Simulation summary

GeBrF (Pnma, no. 62) by r²SCAN+rVV10 → ΔEf -1.34 eV/atom
ordered Hg0.8Cd0.2Se (I-4m2, no. 119) by r²SCAN+rVV10 → ΔEf -0.33 eV/atom
HTeO2F (P212121, no. 19) by r²SCAN+D4 → ΔEf -1.38 eV/atom
Zn3AlAsTe3 (R3m, no. 160) by r²SCAN+rVV10 → ΔEf -0.50 eV/atom
ReGaSi (P4/nmm) by DFT-r2SCAN → ΔEf -0.22 eV/atom
KNa2Li(SO4)2 (P3) by DFT-r2SCAN → ΔEf -2.00 eV/atom
BeCrF6 (R-3) by r²SCAN+U → ΔEf -2.85 eV/atom
Re2BeSi (Fm-3m, no. 225) by DFT-r2SCAN → ΔEf 0.01 eV/atom
RbBa2LuS4 (Cmmm) by r²SCAN+rVV10 → ΔEf -2.24 eV/atom
AsBr5Cl4 (I-4, no. 82) by rev-vdW-DF2 → ΔEf -0.22 eV/atom
ordered W0.5Mo0.5Se2 (Pmma, no. 51) by DFT-r2SCAN → ΔEf -0.68 eV/atom
PN (Pnma, no. 62) by DFT-HSE06 → ΔEf -0.05 eV/atom
ScTaO3F2 (Pc, no. 7) by DFT-r2SCAN → ΔEf -3.60 eV/atom
K2GeTeO6 (P-31c, no. 163) by HSE06+D3 → ΔEf -1.63 eV/atom
LiIrS2 (R-3m, no. 166) by DFT-r2SCAN → ΔEf -0.83 eV/atom
Ti2Be2InC2 (R-3m, no. 166) by DFT-r2SCAN → ΔEf -0.46 eV/atom
HgSn7 (P6/mmm) by DFT-r2SCAN → ΔEf 0.14 eV/atom
SnGeO3 (P-31m, no. 162) by DFT-r2SCAN → ΔEf -1.66 eV/atom
MgRuAs (P4/nmm, no. 129) by DFT-r2SCAN → ΔEf -0.46 eV/atom
Hg3RhSe2F5 (Cm, no. 8) by r²SCAN+D4 → ΔEf -1.24 eV/atom
LiScSiAs (P4/nmm) by DFT-PBEsol → ΔEf -0.76 eV/atom
Hf2CoCuSn2 (P-4m2, no. 115) by DFT-r2SCAN → ΔEf -0.45 eV/atom
CaLaSi2H2 (Amm2) by DFT-PBEsol → ΔEf -0.64 eV/atom
Ti2Al7C (R-3m, no. 166) by DFT-r2SCAN → ΔEf -0.27 eV/atom